Calculated properties

An oxygen atom occupying a nitrogen lattice site complexed with a carbon atom occupying a nitrogen lattice site in h-BN (P6₃/mmc) (at the measured lattice, charge +1, spin 1/2, about Cs symmetry, nucleus: B with 2 N at 1.43 Å and 1 C at 1.52 Å, 1.52 Å from the atom with the most spin) was studied in HSE06 hybrid DFT (remark: in a test radical the isotropic part was over 25% off the all-electron value), where its principal ¹¹B hyperfine coupling constant of smallest magnitude equals -16.8 MHz, its boron-11 HFC principal value (second largest in magnitude) equals -17.8 MHz, its largest-magnitude principal value of A(¹¹B) equals -22.4 MHz and its core polarisation term of the ¹¹B isotropic HFCC equals 0.03 MHz.